Calculations on CrCoNi3 (space group Cm) with PBEsol yield a ΔH_mix relative to CrCo4 (I4/m) and CrNi4 (I4/m) of 16.64 meV per atom, a Poisson's ratio (Voigt–Reuss–Hill average) of 0.281, a speed of sound (longitudinal, polycrystalline) of 6.667 km/s, a S-wave velocity of the polycrystalline material of 3.682 km/s and a θ_D from elastic constants of 559.3 K.